DFT results

With HSE06, we obtain for the (110) facet of potassium sodium phosphide (KNa2P) [Fm-3m, No. 225] (slab thickness = 10.1 Å) an E_vac − E_CBM of 2.09 eV. With rVV10, we obtain for a sheet of YHBrI [P63mc] (3 layers) (remark: doubtful) an E_vac − E_CBM of 2.88 eV. Calculations on the (100) facet of barium silver indium phosphide (BaAgInP2) [C2/m, No. 12] (slab thickness = 12.9 Å) with HSE12 yield an E_vac − E_CBM of 2.91 eV. Calculations on the (010) facet of LiC2HO2 [P-1, No. 2] (slab thickness = 4.7 Å) with optB88-vdW yield an E_vac − E_CBM of 3.47 eV. With HSE06, we obtain for the (100) surface of NiAlNO [P4/nmm] (5.3 Å film) (remark: doubtful) an E_vac − E_CBM of 3.23 eV. With r2SCAN+rVV10, we obtain for the (101) facet of Rb2NiBr4Cl2 [I4/mmm, No. 139] (slab thickness = 17.3 Å) an E_vac − E_CBM of 5.92 eV. Calculations on the (110) facet of potassium nickel oxide (K2NiO2) [I4/mmm, No. 139] (slab thickness = 11.1 Å) with PBEsol yield an E_vac − E_CBM of 3.09 eV. With optB86b-vdW, we obtain for a 2D form of stannous chloride [C2/m, No. 12] (1 ML) an E_vac − E_CBM of 4.21 eV. With vdW-DF-C09, we obtain for the (101) facet of scheelite strontium tungstate [I41/a, No. 88] (slab thickness = 9.8 Å) an E_vac − E_CBM of 0.99 eV. With r2SCAN+rVV10, we obtain for a 2D form of tungsten difluoride dioxide [Cc, No. 9] (1 ML) an E_vac − E_CBM of 6.64 eV. Calculations on the (110) facet of Cs3BP2 [C2/c, No. 15] (slab thickness = 6.6 Å) with r²SCAN yield an E_vac − E_CBM of 0.88 eV. With r²SCAN, we obtain for a sheet of NbOBr2 [P-1] (1 layer) an E_vac − E_CBM of 4.85 eV.